Computed values

phonons alone in r²SCAN, at 300 K run on Dy5Ga2Sn9 (Immm, no. 71) finished: electron mean free path λ at room temperature (r2SCAN) = 6.0 nm
phonons alone in r²SCAN, at 300 K run on YCo2Si2 (I4/mmm, no. 139) finished: electron mean free path λ at room temperature (r2SCAN) = 13.1 nm
phonons alone in r²SCAN, at 300 K run on MoZnGa2 (I4/mmm) finished: electron mean free path λ at room temperature (r2SCAN) = 45.9 nm
phonons alone in r²SCAN, at 300 K run on beta1-NiZn (P4/mmm, no. 123) finished: electron mean free path λ at room temperature (r2SCAN) = 28.1 nm
phonons alone in r²SCAN, at 300 K run on HfTiSi (P-62m, no. 189) finished: electron mean free path λ at room temperature (r2SCAN) = 8.8 nm
phonons alone in r²SCAN, at 300 K run on cubic perovskite BaNbO3 (Pm-3m) finished: electron mean free path λ at room temperature (r2SCAN) = 16.0 nm
phonons alone in r²SCAN, at 300 K run on TaNb2O3 (P4/mmm, no. 123) finished: electron mean free path λ at room temperature (r2SCAN) = 7.1 nm
phonons alone in r²SCAN, at 300 K run on CaZn2Al2Ge2 (P-6m2, no. 187) finished: electron mean free path λ at room temperature (r2SCAN) = 24.7 nm
phonons alone in r²SCAN, at 300 K run on CoNi2Be3 (P-3m1, no. 164) finished: electron mean free path λ at room temperature (r2SCAN) = 34.8 nm
phonons alone in r²SCAN, at 300 K run on HfZr5C6 (C2/m, no. 12) finished: electron mean free path λ at room temperature (r2SCAN) = 20.9 nm
phonons alone in r²SCAN, at 300 K run on SrCu9Zn4 (I4/mcm) finished: electron mean free path λ at room temperature (r2SCAN) = 10.9 nm
phonons alone in r²SCAN, at 300 K run on tetragonal Mo5Si3 (I4/mcm) finished: electron mean free path λ at room temperature (r2SCAN) = 4.0 nm
phonons alone in r²SCAN, at 300 K run on LaC6O (P-3m1, no. 164) finished: electron mean free path λ at room temperature (r2SCAN) = 4.8 nm
phonons alone in r²SCAN, at 300 K run on Ti3B2C2 (R-3m, no. 166) finished: electron mean free path λ at room temperature (r2SCAN) = 26.9 nm
phonons alone in r²SCAN, at 300 K run on HoVB4 (Cmmm) finished: electron mean free path λ at room temperature (r2SCAN) = 15.5 nm
phonons alone in r²SCAN, at 300 K run on Hg3InS4 (I-42m, no. 121) finished: electron mean free path λ at room temperature (r2SCAN) = 4.4 nm
phonons alone in r²SCAN, at 300 K run on Ti4TaN5 (I4/m) finished: electron mean free path λ at room temperature (r2SCAN) = 3.0 nm
phonons alone in r²SCAN, at 300 K run on Pt2Au4Ga (I4/mmm) finished: electron mean free path λ at room temperature (r2SCAN) = 25.1 nm
phonons alone in r²SCAN, at 300 K run on Tb2Au2In (P4/mbm, no. 127) finished: electron mean free path λ at room temperature (r2SCAN) = 3.9 nm
phonons alone in r²SCAN, at 300 K run on LuHfZnGa3Al10 (P4mm, no. 99) finished: electron mean free path λ at room temperature (r2SCAN) = 12.2 nm
phonons alone in r²SCAN, at 300 K run on Zr4B2C2O (P-3m1, no. 164) finished: electron mean free path λ at room temperature (r2SCAN) = 17.7 nm
phonons alone in r²SCAN, at 300 K run on ordered Hf0.5Ti0.5B2 (P6/mmm, no. 191) finished: electron mean free path λ at room temperature (r2SCAN) = 40.4 nm
phonons alone in r²SCAN, at 300 K run on SrC6H (P-6m2) finished: electron mean free path λ at room temperature (r2SCAN) = 16.5 nm
phonons alone in r²SCAN, at 300 K run on Rb2KAg9Au6 (P6/mmm, no. 191) finished: electron mean free path λ at room temperature (r2SCAN) = 18.7 nm